| Compound | Space group | Method | Ca 3d partial density of states at the Fermi level per eV per Ca atom | Zn 3d partial density of states at the Fermi level per eV per Zn atom | Al 3p partial density of states at the Fermi level per eV per Al atom |
|---|---|---|---|---|---|
| Al8Zn3Ca3 | Immm | r²SCAN | 0.43 | 0.012 | 0.26 |